Calculated properties

ωB97X-D3(BJ) gives gaseous NiCl⁻ (triplet, anion of: nickel monochloride) (remark: a ground state's spin is unsure) a Ni–Cl distance of 2.234 Å.
transition-state theory on ωB97M-V//r2SCAN+rVV10 gives bis(ethylcyclopentadienyl)ruthenium adsorbed on a full inhibitor layer of trimethoxy(propyl)silane (bound by Si(nPr)(OMe)3 + H* → SiC5H13O2* + CH4O; 2.8 per nm²) on amorphous SiO2 surface with an OH density of 4.1 nm⁻² (1.45 nm² surface unit cell, gas-phase pressure of 10 Pa) (remark: not checked against measurements; one patch of a glass that a learned potential made; the slab has a lower form; with estimated vibrations) a log10 θeq of the intact molecule at 250 °C, neglecting reactions of -8.1.
DD-r2SCAN predicts that a Mn atom occupying a Hf lattice site (Mn(Hf)) in monoclinic hafnium oxide (total magnetic moment 3 μB for q = 0 and 4 μB for q = -1) (remark: the host also self-traps holes; from an extrapolated curve; such barriers missed their lab check, and real ones can be far lower) has a classical hole capture barrier at charge -1 from the configuration coordinate diagram of 0.27 eV.
detailed balance with unit sticking on rev-vdW-DF2 predicts that Co(acac)2 adsorbed on Si-terminated CoSi2(111) (acac: acetylacetonate) (remark: this method missed its lab check on binding energies) has a log₁₀ of the desorption rate coefficient in s⁻¹ at 200 °C of 0.2, a log₁₀ of the desorption rate coefficient in s⁻¹ at 300 °C of 3.8 and a log₁₀ of the desorption rate coefficient in s⁻¹ at 400 °C of 6.3.
DFT (LDA) predicts that monoclinic (P21/c) Hf0.5Zr0.5O2 with Si on 6.25% of the cation sites and uncompensated vacancies on 3.12% of the O sites (stress-free, one quasi-random Hf15Zr15Si2O62 cell) (remark: not checked against measurements) has an average clamped static dielectric constant of 19.3, an ε∞ (mean) of 5.51, a lowest principal static dielectric constant at constant strain of 16.6, an intermediate principal value of the clamped static dielectric tensor of 19.8 and a largest principal static dielectric constant at fixed strain of 21.6.
ωB97X-D3(BJ) gives gaseous InHMeCl⁻ (doublet, anion of: chlorohydrido(methyl)indium) a zero-point vibrational energy of 1.112 eV, a lowest harmonic vibrational frequency of 44 cm-1 and a highest harmonic frequency ω_max of 3132 cm-1.
PBEsol on HSE06 geometries gives a Zn vacancy defect (Vac(Zn)) in InGaZnO4 (IGZO) (No. 10) (Ga and Zn ordered in rows, charge +1, spin 1/2, about C1 symmetry, nucleus: In with 6 O at 2.09 to 2.37 Å, 2.37 Å from the atom with the most spin) (remark: the state is in doubt; the isotropic part lacks core polarization) an indium-115 isotropic HFC constant of -25.5 MHz and an axial hyperfine parameter b for indium-115 (with A∥ = a + 2b) of 7.45 MHz.
r2SCAN+rVV10 gives the reaction Si2H6(g) → SiH3* + SiH3* (dissociative adsorption) at two neighbouring rebonded atoms at a step's foot (bare Si and bare Si) on otherwise H-covered Si(001)-2×1 with rebonded SB steps (4.73 nm² cell) a zero-point correction to Ea from the adsorbed state of -0.01 eV, a zero-point vibrational energy (ZPVE) correction to the TS energy, relative to the separated reactants of 0.00 eV, a zero-point vibrational energy (ZPVE) correction to the adsorption energy of the reactant before it reacts of 0.01 eV and a zero-point energy correction to the reaction energy from the separated reactants to the product of 0.05 eV.
ωB97M-V without VV10//ωB97X-D3(BJ) gives gaseous InFBr2 (name: dibromofluoroindium) (remark: not checked against measurements) an α_iso (static, electronic) of 11.5 Å3.
ωB97M-V//ωB97X-D3(BJ) predicts that the gas-phase ion-pair dissociation e⁻ + HfHF3 → HfF3⁺ + H⁻ + e⁻ (remark: not checked against measurements) has a thermochemical onset at 0 K of 10.68 eV.
ωB97M-V/C-PCM//B3LYP-D4 predicts that the aqueous cleavage of the Nb-O bond of NbO(OH)2-ONbO(OH)2 (a cluster model of Nb2O5) by acid hydrolysis with H3O⁺ (3 further explicit waters, etchant at 1 mol/L, hydrolysis) (remark: this method missed its lab check; in ωB97M-V/SMD it lies below a neighboring minimum, so is no barrier from that side; includes the metal's uptake of water; the metal may hold too few waters; forms with a further bridge, which can be much lower, were left out) has a Gibbs energy of the activated complex for niobium–oxygen bond rupture minus that of the isolated reactants at 25 °C of 45.5 kJ mol⁻¹.
ωB97M-V//ωB97X-D3(BJ) gives the gas-phase dissociative ionization e⁻ + SnMe3Cl → SnMe3 + Cl⁺ + 2 e⁻ (remark: not checked against measurements) a thermochemical onset at 0 K of 17.27 eV.